Calculated properties

Crystal  Symmetry  System  Theory  Heat of solution of Cl on N's site [eV]  Heat of solution of Cl on N's site at saturation [eV]  Change of volume by one atom of Cl on N's site [Å³]
Ti2PtN  #63  dilute Cl solute  DFT (r2SCAN)  1.13  3.44  10.7